[classical Monte Carlo in a field (on HSE06's hand-scaled couplings and r²SCAN+U's moments)] pyrochlore Mn2Sc2O7, couplings: orders-hse06, transition: Curie, tesla: 5, scale: 0.5 (remark: with the couplings times 0.5): peak magnitude of ΔSM for μ₀ΔH = 5 T = 19.0 J/(kg K), peak isothermal entropy change per unit volume in a 5 T field = 89 mJ/(cm³ K)
[classical Monte Carlo in a field (on HSE06's hand-scaled couplings and r²SCAN's moments)] ZnCr2Se4 [Fd-3m], couplings: orders-hse06, transition: Curie, tesla: 5, scale: 1.44 (remark: with the couplings times 1.44): peak magnitude of ΔSM for μ₀ΔH = 5 T = 3.8 J/(kg K), peak isothermal entropy change per unit volume in a 5 T field = 21.2 mJ/(cm³ K)